Calculated properties

Task: estimate the ωB97X-D3(BJ) result for the gas-phase reaction SiCl3(CH2CH2CH3) + Si(OH)(OSiH3)3 → SiCl2(OH)(CH2CH2CH3) + SiCl(OSiH3)3 (second reactant: a molecular model of a lone silanol; surface modeled: silica).
Answer: Δ<sub>r</sub>S(298 K, 1 bar) 3.7 J/(mol K) and ΔZPE_rxn -0.4 kJ/mol